Compound; Symmetry; Functional; Result; experiment
platinum; Fm-3m; GGA-PBE; C44 68.55 GPa; C44 76.5 GPa (fcc)
In2GaAlO6; R3; SevenNet-l3i5 (machine-learned potential); "C44 70.19 GPa; Poisson's ratio from the Hill-averaged bulk and shear moduli 0.313; polycrystalline longitudinal sound velocity 6.730 km s⁻¹; transverse elastic wave velocity in the polycrystal 3.514 km s⁻¹; θ_D^el 522.9 K"; -